Simulation summary

W3NbS3Se5 (Pm) | MS-PBEl | density of states within about 0.4 eV of the Fermi energy: 0.253 states/eV per atom
Pd4Cu (I4/mmm) | DFT (PBEsol) | density of states within about 0.4 eV of the Fermi energy: 1.479 states/eV per atom
CuCo4Ti3 (R-3m) | r2SCAN+rVV10 | density of states within about 0.4 eV of the Fermi energy: 0.721 states/eV per atom
ordered Zr0.25Ti0.75Ge0.75Si1.25 (P2) | DFT-LDA | density of states within about 0.4 eV of the Fermi energy: 0.386 states/eV per atom
ZnAu3Y4 (P4/mmm) | HSEsol | density of states within about 0.4 eV of the Fermi energy: 0.475 states/eV per atom
hP16-tungsten triboride | r2SCAN+SOC | density of states within about 0.4 eV of the Fermi energy: 0.085 states/eV per atom
Pt6WV (P-6m2), neutral vanadium antisite on the Pt site (site 1 of 2), calculated in a cell of 24 atoms | HISS | density of states within about 0.4 eV of the Fermi energy: 0.391 states/eV per atom
In2NiPt3La2 (P3m1), neutral Ni antisite on the Pt site (next to 3 In, 4 La, 1 Ni and 3 Pt), calculated in a cell of 32 atoms | optB88-vdW | density of states within about 0.4 eV of the Fermi energy: 0.543 states/eV per atom
CuLuAs2 (P4/nmm), Co atom occupying a Cu lattice site, 1 out of 8 | r2SCAN+rVV10 | density of states within about 0.4 eV of the Fermi energy: 0.249 states/eV per atom | spin polarization around the Fermi energy: -12.81 % | total spin moment ms of the cell: 2.284 Bohr magnetons | maximum atom-resolved spin moment: 1.874 Bohr magnetons
Ag3AsO4 (silver(I) arsenate) (P-43n) | r2SCAN+SOC (remark: doubtful: the average over energy may be far from the value at the Fermi level itself, and can even change the other way) | density of states within about 0.4 eV of the Fermi energy: 0.238 states/eV per atom
AuBiSbF12 (P1) | rev-vdW-DF2 | density of states within about 0.4 eV of the Fermi energy: 0.177 states/eV per atom
AlCu2AgSc4 (R-3m), neutral Cu antisite on the Ag site, calculated in a cell of 32 atoms | r2SCAN+SOC | density of states within about 0.4 eV of the Fermi energy: 0.721 states/eV per atom